| compound | space group | system | functional | result |
|---|---|---|---|---|
| ordered Mg0.25Zn0.75Se | #215 | - | WC | calculated band-gap energy 1.57 eV |
| Pd6MgY | #123 | - | PET-MAD-S 1.6 (machine-learned potential) | lowest q = 0 optical phonon frequency ν_opt (minus sign if imaginary) 90.52 1/cm |
| FeNbP | #216 | - | LDA | hole effective mass (harmonic mean over directions) 0.876 mₑ |
| Ge2Si | #156 | (0001) plane strained biaxially by -2.25% | r²SCAN | E_strained − E_unstrained 14.96 meV/atom; average in-plane normal stress (+ tensile, − compressive) -4.938 GPa |
| AlBa2O3Cl | #129 | - | r²SCAN | atomic volume 17.3 A^3/atom |
| NH4I | #44 | - | mBEEF | atomic volume 16.5 A^3/atom |
| ZnGeSe2 | #160 | - | rev-vdW-DF2 | formation energy -0.40 eV per atom |
| NiPdO2 | #166 | - | MACE-MPA-0 (machine-learned potential) | atomic volume 11.4 A^3/atom |
| half-Heusler BiMgCu | - | at 3 GPa | GGA-PBEsol | atomic volume 20.3 A^3/atom |
| MgGeS2 | #186 | - | LDA | atomic volume 21.4 A^3/atom |
| LaRu2SiP | I4mm | - | mBEEF | atomic volume 17.0 A^3/atom |
| HgSe | P3221 | -2.25% uniaxial strain along [1-100], other dimensions held | GGA-PBEsol | lowest q = 0 optical phonon frequency ν_opt (minus sign if imaginary) 28.00 1/cm |